DFT results

HISS run on Mn3PtS8 in R-3m, sheet, 1 layer finished: directional harmonic mean hole mass ⟨1/mh*⟩⁻¹ = 0.483 mₑ, largest on-site spin moment = 3.543 μB